When La₂Sb(100) surface (space group #129) (9.2-Å-thick slab) is calculated with v2-sregTM, the density of states within about 0.2 eV of the Fermi energy is 1.449 states/eV per atom.
When Pb₄SnSe₂Te₃ (space group #12) is calculated with hybrid DFT (HSE06), the electron effective mass m* is 0.18 m_0.
When BaCo₂F₆ (space group #162) is calculated with r²SCAN+rVV10, the largest on-site spin moment is 2.705 μB.
When Zn₂SiF₈(001) surface (space group #12) (8.5-Å-thick slab) is calculated with AM05, the electron affinity is 3.43 eV.
When Zn_Pt (site 2 of 2) in VWPt₆ (space group #187) (1/18 substitution) is calculated with DFT (r2SCAN), the unit-cell parameter a is 5.497 angstrom, the c-axis length is 4.579 angstrom, the average distance from the dopant site to its 12 nearest neighbors is 2.765 angstrom and the volume change per atom is 0.235 %.
We ran HISS on Cd substituting for Si in Pt2Si (space group I4/mmm) (1 in 8) (remark: doubtful: the cell's symmetry or starting geometry may have kept it from a lower structure) and found that its density of states within about 0.4 eV of the Fermi energy is 0.247 states/eV per atom.
When the (11-20) surface of V3Cr4 (space group R3m) (4.0 Å film) is calculated with DFT (r2SCAN), the γ_surf is 3.20 J m-2.
When a neutral Bi interstitial in Y6CuBi2 (space group P31m) (27-atom cell) is calculated with DFT (r2SCAN), the maximum atomic displacement in the host lattice is 2.486 angstrom.
We ran DFT (PBEsol) on a neutral Fe vacancy (next to 1 Co and 5 Fe) in Nb3Fe7CoAl (space group P3m1) (36-atom cell, from the pure elements) (remark: not the ground state; doubtful) and found that its defect formation enthalpy ΔH_f is 1.84 eV.
We ran DFT-LDA on the (100) surface of SrCrNiP2 (space group I-4m2) (7.6 Å film) (remark: doubtful) and found that its computed electronic band gap is 0.00 eV.
We ran hybrid DFT (HSE06) on Ba₂IrCuS₆ (space group #87) and found that its computed electronic band gap is 1.17 eV.
When Sc₃RhCo₂Ge₃(010) surface (space group #38) (5.5-Å-thick slab) is calculated with DFT (r2SCAN) (remark: doubtful: the cells may be in different spin or electronic states, so their differences needn't come from the stated change), the γ_surf is 1.96 J m-2.
When Sᵢ⁰ in Ba₄Bi₂S (space group #12) (28-site supercell, all Δμ = 0 relative to the elemental phases) is calculated with PBEsol+D3(BJ) (remark: doubtful: it includes the strain energy of another functional's geometry), the defect formation enthalpy ΔH_f is -2.26 eV.
When Ti₃In(100) surface (space group #139) (6.0-Å-thick slab) is calculated with DFT (PBEsol), the density of states within about 0.2 eV of the Fermi energy is 1.650 states/eV per atom.
When Al_Hg (site 2 of 2) in MgCdHgS₃ (space group #156) (1/6 substitution) is calculated with hybrid DFT (HSE06), the computed HOMO-LUMO energy gap ΔE_HL is 0.000 eV.
When a neutral Te vacancy in Ge2SeTe (space group R3m) (28-atom cell, from the pure elements) is calculated with r²SCAN+rVV10, the defect formation enthalpy ΔH_f is 2.67 eV.